Calculated properties

Compound	Symmetry	System	Theory	Remark	Result
ordered AlAs0.5Sb0.5	Fdd2	-	DFT-HSE06	doubtful	average electron effective mass 0.32 m_e
Sr6AlGa3As8	P1	-	DFT-r2SCAN	-	average electron effective mass 0.36 m_e
Pt5Co4Fe(110)	Pmmm	4.3 Å thick layer	DFT-r2SCAN	-	net magnetic moment μ 1.43 μB per atom
AlNiRu2Ti2	P3m1	neutral missing ruthenium atom (VRu) (next to 3 Al, 3 Ni, 3 Ru and 5 Ti), pure-element reservoirs, 36-atom supercell	SCAN+rVV10	doubtful: it includes the strain energy of another functional's geometry	ΔEf 1.92 eV
PdRh5Se8	I-4m2	neutral selenium-on-rhodium antisite defect (SeRh) (6-fold site), pure-element reservoirs, 28-atom supercell	DFT-HSE06	doubtful: it includes the strain energy of another functional's geometry	ΔEf 2.39 eV
Be4Si4SbNAs6	P1	-	DFT-HSE06	-	cell volume per atom 17.8 Å3/atom
HgPdCs2Cl6	I4/mmm	-	DFT-HSE06	-	theoretical maximum bandgap in the neighbourhood of the Fermi energy 2.451 eV; theoretical highest occupied to lowest unoccupied eigenvalue gap 2.451 eV
CrTiHf2C4(010)	C2/m	4.7 Å thick layer	DFT-r2SCAN	doubtful	work function Φ 3.88 eV